[r2SCAN meta-GGA] t-phase ZrO₂ (P42/nmc) with 6.25% La (cation-site basis) and 1.56% compensating O vacancies (O-site basis), zero external stress, random alloy modelled by one Zr₃₀La₂O₆₃ SQS (remark: not checked against measurements): smallest pseudocubic lattice constant = 5.132 Å, intermediate pseudo-cubic cell parameter = 5.132 Å, longest cell edge in the pseudocubic setting = 5.249 Å
[GGA-PBEsol] Hf₀.₅Zr₀.₅O₂:Ce (3.12 cat%) in the monoclinic P21/c phase, zero external stress, random alloy modelled by one Zr₁₆Hf₁₅CeO₆₄ SQS: smallest pseudocubic lattice constant = 5.127 Å, intermediate pseudo-cubic cell parameter = 5.205 Å, longest cell edge in the pseudocubic setting = 5.295 Å
[DFT-LDA] orthorhombic Pca2₁ HfO₂, εxx = εyy = -3% referred to the polar phase's (111) plane, this phase's own lowest-energy orientation (remark: not checked against measurements): smallest pseudocubic lattice constant = 4.931 Å, intermediate pseudo-cubic cell parameter = 4.945 Å, longest cell edge in the pseudocubic setting = 5.114 Å
[r2SCAN+rVV10] (Y, Nb) co-doped monoclinic HfO₂ (P21/c) with 6.25% Y and 6.25% Nb on the cation sites, epitaxial constraint: polar phase (001), biaxial strain 0%, orientation of lowest energy for this phase, 1 SQS, Hf₂₈Y₂Nb₂O₆₄ (remark: not checked against measurements): smallest pseudocubic lattice constant = 5.030 Å, intermediate pseudo-cubic cell parameter = 5.240 Å, longest cell edge in the pseudocubic setting = 5.249 Å
[DFT-LDA] t-phase Hf₀.₅Zr₀.₅O₂ (P42/nmc) with 6.25% Fe (cation-site basis) and 1.56% compensating O vacancies (O-site basis), zero external stress, random alloy modelled by one Hf₁₅Zr₁₅Fe₂O₆₃ SQS (remark: not checked against measurements): smallest pseudocubic lattice constant = 5.014 Å, intermediate pseudo-cubic cell parameter = 5.015 Å, longest cell edge in the pseudocubic setting = 5.096 Å
[r2SCAN meta-GGA] polar orthorhombic (Pca21) HfO2 with Sr on 3.12% of the cation sites and compensating vacancies on 1.56% of the O sites, clamped to the polar phase's (001) plane at -2% biaxial strain, in its own lowest orientation, one quasi-random Hf31SrO63 cell (remark: not checked against measurements): smallest pseudocubic lattice constant = 4.935 Å, intermediate pseudo-cubic cell parameter = 5.154 Å, longest cell edge in the pseudocubic setting = 5.279 Å
[r2SCAN meta-GGA] P42/nmc-phase HfO₂ with 12.5% Y and 6.25% Ge cation substitution, compensated by vacancies on 3.12% of the O sites, zero external stress, random alloy modelled by one Hf₂₆Y₄Ge₂O₆₂ SQS (remark: not checked against measurements; the tetragonal cell is distorted, and is tetragonal only on average): smallest pseudocubic lattice constant = 5.093 Å, intermediate pseudo-cubic cell parameter = 5.125 Å, longest cell edge in the pseudocubic setting = 5.137 Å
[r2SCAN+rVV10] t-phase Hf₀.₅Zr₀.₅O₂ (P42/nmc) with 3.12% Mn (cation-site basis) and 1.56% compensating O vacancies (O-site basis), zero external stress, random alloy modelled by one Zr₁₆Hf₁₅MnO₆₃ SQS (remark: not checked against measurements): smallest pseudocubic lattice constant = 5.068 Å, intermediate pseudo-cubic cell parameter = 5.068 Å, longest cell edge in the pseudocubic setting = 5.176 Å
[DFT-LDA] monoclinic (P21/c) ZrO2 with Al on 6.25% of the cation sites, Ce on 3.12% of the cation sites and compensating vacancies on 1.56% of the O sites, stress-free, one quasi-random Zr29Al2CeO63 cell (remark: not checked against measurements): smallest pseudocubic lattice constant = 5.085 Å, intermediate pseudo-cubic cell parameter = 5.152 Å, longest cell edge in the pseudocubic setting = 5.230 Å
[GGA-PBEsol] monoclinic (P21/c) ZrO2 with La on 6.25% of the cation sites, Si on 3.12% of the cation sites and compensating vacancies on 1.56% of the O sites, stress-free, one quasi-random Zr29La2SiO63 cell (remark: not checked against measurements; the monoclinic phase is strongly distorted): smallest pseudocubic lattice constant = 5.183 Å, intermediate pseudo-cubic cell parameter = 5.221 Å, longest cell edge in the pseudocubic setting = 5.348 Å
[GGA-PBEsol] Ce-doped tetragonal HfO₂ (P42/nmc) with 18.8% of the cation sites substituted, zero external stress, random alloy modelled by one Hf₂₆Ce₆O₆₄ SQS (remark: the tetragonal cell is distorted, and is tetragonal only on average): smallest pseudocubic lattice constant = 5.140 Å, intermediate pseudo-cubic cell parameter = 5.140 Å, longest cell edge in the pseudocubic setting = 5.201 Å
[GGA-PBEsol] tetragonal (P42/nmc) ZrO2 with Gd on 12.5% of the cation sites, Si on 6.25% of the cation sites and compensating vacancies on 3.12% of the O sites, stress-free, one quasi-random Zr26Gd4Si2O62 cell (remark: not checked against measurements; the tetragonal cell is distorted, and is tetragonal only on average): smallest pseudocubic lattice constant = 5.090 Å, intermediate pseudo-cubic cell parameter = 5.140 Å, longest cell edge in the pseudocubic setting = 5.145 Å
[r2SCAN meta-GGA] (Sr, W) co-doped monoclinic ZrO₂ (P21/c) with 3.12% Sr and 3.12% W on the cation sites, zero external stress, random alloy modelled by one Zr₃₀SrWO₆₄ SQS (remark: not checked against measurements): smallest pseudocubic lattice constant = 5.165 Å, intermediate pseudo-cubic cell parameter = 5.237 Å, longest cell edge in the pseudocubic setting = 5.330 Å
[GGA-PBEsol] t-phase ZrO₂ (P42/nmc) with 3.12% Sr (cation-site basis) and 1.56% compensating O vacancies (O-site basis), epitaxial constraint: polar phase (111), biaxial strain +1%, orientation of lowest energy for this phase, 1 SQS, Zr₃₁SrO₆₃ (remark: not checked against measurements; the tetragonal cell is distorted, and is tetragonal only on average): smallest pseudocubic lattice constant = 5.106 Å, intermediate pseudo-cubic cell parameter = 5.110 Å, longest cell edge in the pseudocubic setting = 5.209 Å
[r2SCAN meta-GGA] ZrO₂ (polar orthorhombic Pca2₁) doped with Mg on 3.12% of the cation sublattice and charge-balanced by vacancies on 1.56% of O sites, epitaxial constraint: polar phase (111), biaxial strain -1%, orientation of lowest energy for this phase, 1 SQS, Zr₃₁MgO₆₃ (remark: not checked against measurements): smallest pseudocubic lattice constant = 5.058 Å, intermediate pseudo-cubic cell parameter = 5.090 Å, longest cell edge in the pseudocubic setting = 5.256 Å
[r2SCAN+rVV10] orthorhombic Pca2₁ Hf₀.₅Zr₀.₅O₂, epitaxial constraint: polar phase (001), biaxial strain -3%, orientation of lowest energy for this phase, 1 SQS, Hf₁₆Zr₁₆O₆₄ (remark: not checked against measurements): smallest pseudocubic lattice constant = 4.889 Å, intermediate pseudo-cubic cell parameter = 5.093 Å, longest cell edge in the pseudocubic setting = 5.305 Å
[DFT-LDA] P21/c ZrO₂, εxx = εyy = +1% referred to the polar phase's (101) plane, this phase's own lowest-energy orientation (remark: not checked against measurements): smallest pseudocubic lattice constant = 4.995 Å, intermediate pseudo-cubic cell parameter = 5.066 Å, longest cell edge in the pseudocubic setting = 5.279 Å
[HSE06 hybrid DFT] monoclinic (P21/c) HfO2 with Ti on 3.12% of the cation sites, stress-free, one quasi-random Hf31TiO64 cell (remark: not checked against measurements): smallest pseudocubic lattice constant = 5.118 Å, intermediate pseudo-cubic cell parameter = 5.164 Å, longest cell edge in the pseudocubic setting = 5.298 Å
[r2SCAN meta-GGA] tetragonal (P42/nmc) ZrO₂ co-doped with 9.38 at.% Al and 9.38 at.% V (cation basis), zero external stress, random alloy modelled by one Zr₂₆Al₃V₃O₆₄ SQS (remark: not checked against measurements; the tetragonal cell is distorted, and is tetragonal only on average): smallest pseudocubic lattice constant = 5.030 Å, intermediate pseudo-cubic cell parameter = 5.037 Å, longest cell edge in the pseudocubic setting = 5.306 Å
[DFT-LDA] tetragonal P42/nmc phase of ZrO₂ with 6.25% Si on cation sites, the dopants filling neighbouring cation planes one after another, planes normal to the polar phase's c axis, unstrained Zr₃₀Si₂O₆₄ supercell (remark: not checked against measurements): smallest pseudocubic lattice constant = 5.008 Å, intermediate pseudo-cubic cell parameter = 5.051 Å, longest cell edge in the pseudocubic setting = 5.063 Å
[GGA-PBEsol] t-phase HfO₂ (P42/nmc) with 6.25% Sr (cation-site basis) and 3.12% compensating O vacancies (O-site basis), epitaxial constraint: polar phase (001), biaxial strain 0%, orientation of lowest energy for this phase, 1 SQS, Hf₃₀Sr₂O₆₂ (remark: not checked against measurements; the tetragonal cell is distorted, and is tetragonal only on average): smallest pseudocubic lattice constant = 5.023 Å, intermediate pseudo-cubic cell parameter = 5.093 Å, longest cell edge in the pseudocubic setting = 5.254 Å
[GGA-PBEsol] Hf₀.₅Zr₀.₅O₂ (polar orthorhombic Pca2₁) doped with Sc on 6.25% of the cation sublattice and charge-balanced by vacancies on 1.56% of O sites, epitaxial constraint: polar phase (001), biaxial strain -2%, orientation of lowest energy for this phase, 1 SQS, Hf₁₅Zr₁₅Sc₂O₆₃ (remark: not checked against measurements): smallest pseudocubic lattice constant = 4.933 Å, intermediate pseudo-cubic cell parameter = 5.128 Å, longest cell edge in the pseudocubic setting = 5.256 Å
[DFT-LDA] antipolar orthorhombic (Pbca) Hf0.5Zr0.5O2 with Al on 12.5% of the cation sites and compensating vacancies on 3.12% of the O sites, stress-free, one quasi-random Hf14Zr14Al4O62 cell (remark: not checked against measurements): smallest pseudocubic lattice constant = 4.937 Å, intermediate pseudo-cubic cell parameter = 4.986 Å, longest cell edge in the pseudocubic setting = 5.134 Å
[DFT-LDA] Hf₀.₅Zr₀.₅O₂ (polar orthorhombic Pca2₁) doped with Ga on 6.25% of the cation sublattice and charge-balanced by vacancies on 1.56% of O sites, epitaxial constraint: polar phase (111), biaxial strain 0%, orientation of lowest energy for this phase, 1 SQS, Hf₁₅Zr₁₅Ga₂O₆₃ (remark: not checked against measurements): smallest pseudocubic lattice constant = 4.987 Å, intermediate pseudo-cubic cell parameter = 5.006 Å, longest cell edge in the pseudocubic setting = 5.185 Å